Simulation summary

r²SCAN run on Nb2MoCo (P4/mmm, no. 123) finished: a = 3.196 Å, cell length c = 6.152 Å, ρ_calc = 9.005 g/cm^3, average nearest-neighbor distance = 2.726 Å, shortest Mo nearest-neighbour distance = 2.748 Å, largest Mo–ligand distance in the first coordination shell = 3.196 Å